DFT results

According to r²SCAN, an iron substitutional on tin in SrSnO3 in No. 74 (substitution level 1/6) has an energy of substitution of 1.91 eV.

According to LDA, a cadmium substitutional on zinc (site 1 of 2) in Sn3ZnO4 in No. 38 (substitution level 1/4) (remark: doubtful: it includes the strain energy of another functional's geometry) has an energy of substitution of 0.50 eV.

At the PET-OMat-S (machine-learned potential) level, Li substituting for Na (site 2 of 3) in Na2PdO3 in C2/m (1 in 12) shows an energy of substitution of -0.86 eV.

According to rVV10, a phosphorus substitutional on sulfur in Ag2Bi2O2SSe in No. 99 (substitution level 1/4) has an energy of substitution of 1.79 eV.

At the optB88-vdW level, a cadmium substitutional on aluminum (site 2 of 2) in In4Al2NP5 in No. 6 (substitution level 1/4) (remark: doubtful: it includes the strain energy of another functional's geometry) shows an energy of substitution of 2.04 eV.

According to HSE, a tantalum substitutional on hafnium (4-fold site) in Hf2Ti6C5 in No. 8 (substitution level 1/4) has an energy of substitution of -0.19 eV.

According to GGA-PBEsol, B substituting for Be in BeH2O2 in P212121 (1 in 8) (remark: doubtful: the cell isn't fully relaxed) has an energy of substitution of 4.23 eV.

According to PET-OMat-S+D3(BJ) (machine-learned potential), a bromine substitutional on selenium (site 2 of 4) in InGaSe2 in No. 187 (substitution level 1/24) has an energy of substitution of 0.18 eV.

According to HSE, I substituting for Se in La3BiSe2 in P-3m1 (1 in 8) has an energy of substitution of 1.95 eV.

According to r²SCAN, a silver substitutional on nickel (6-fold site) in La3Ni7Cu2 in No. 12 (substitution level 1/21) has an energy of substitution of 0.62 eV.

According to r²SCAN, a rubidium substitutional on strontium in SrTiVO5 in No. 15 (substitution level 1/4) (remark: doubtful: the cells may differ in a second way, such as a distortion that only some of them made, so their differences needn't come from the stated change) has an energy of substitution of 2.49 eV.

According to r²SCAN, a scandium substitutional on silver in chalcopyrite AgInSe2 in No. 122 (substitution level 1/10) has an energy of substitution of -1.22 eV.

At the SOGGA level, a palladium substitutional on indium in CuAu-type CuInS2 (substitution level 1/8) (remark: doubtful) shows an energy of substitution of 1.67 eV.

According to r2SCAN+rVV10, an iron substitutional on titanium in TiSn3SSe7 in No. 156 (substitution level 1/4) has an energy of substitution of 3.50 eV.

At the LDA level, Fe substituting for Pt in PtAuCuIn in I-4m2 (1 in 8) (remark: doubtful: it includes the strain energy of another functional's geometry) shows an energy of substitution of 1.63 eV.

At the GGA-PBEsol level, a bromine substitutional on astatine in Ca2SbAt in No. 166 (substitution level 1/7) shows an energy of substitution of -0.64 eV.